Calculated properties

When a substitutional P impurity at the B site (PB) in AlB2-type CrB2 (P doping level: 25%) is calculated with DFT-r2SCAN, the lattice constant a is 3.112 Å, the lattice constant c is 3.560 Å, the mean distance from the doped site to its 3 nearest neighbours is 1.844 Å and the change in volume per atom is 26.96 %.

We ran MN15-L on a neutral C vacancy defect (VC) in Y4CNS2 (space group P-3m1, #164) (32-site supercell) and found that its density of states within about 0.4 eV of the Fermi level is 0.326 states/eV per atom.

We ran DFT-PBEsol on CaRu2GeAs (space group I4mm, #107) and found that its bulk modulus is 121 GPa.

When a substitutional As impurity at the N site (AsN) (next to 1 Hf, 4 Nb and 1 Ti) in HfTi2NbN4 (space group P4mm, #99) (1 out of 16) is calculated with DFT-r2SCAN, the density of states within about 0.4 eV of the Fermi level is 0.341 states/eV per atom.